At the PBEsol on HSE06 geometries level, the Li_i–Ag_Zn pair in B4 ZnO (charge +1, spin 1/2, about Cs symmetry, nucleus: Zn with 4 O at 1.94 to 2.03 Å, 2.79 Å from the atom with the most spin) shows a ⁶⁷Zn quadrupolar coupling constant CQ of 11.1 MHz and a Voronoi spin population of the atom of 0.015 electrons.